## amorphous InGaZnO4 cooled from the melt at 3 K/ps, O atom (bonded to 2 In and 1 Zn at 1.89 to 2.06 Å) (the lower in coupling of 2 such), undefected host, quenched structure no. 3
LAK on r²SCAN geometries results
remark: such values missed their lab check; a learned potential made the glass
¹⁷O C_Q: 4.11 MHz